Calculated properties

formula; case; functional; remark; C_Q(¹¹⁵In) [MHz]; asymmetry parameter η of the electric field gradient tensor
non-crystalline InGaZnO4 formed by cooling at 270 kelvin per picosecond; "In atom (with a share of the trapped electrons; neighbours O at 2.05, 2.12, 2.17 and 2.18 Å; nearest metal In at 3.05 Å; 4.28 Å from the defect) at interstitial H (charge -1; as a hydroxyl; nearest metals Zn at 2.3 Å, In at 2.5 Å, In at 2.6 Å, In at 2.7 Å and In at 2.9 Å)"; LAK on r²SCAN geometries; "such values missed their lab check, which had only other elements; a learned potential made the glass; metals trap two of the electrons, and in HSE06 such forms are almost never as stable as charge +1"; 275; 0.44